Computed values

MgCd3Se4 (P-43m)
functional: PET-MAD-S 1.6 (machine-learned potential)
energy relative to the composition-weighted average of MgSe and CdSe in their F-43m forms: 2.108 meV per atom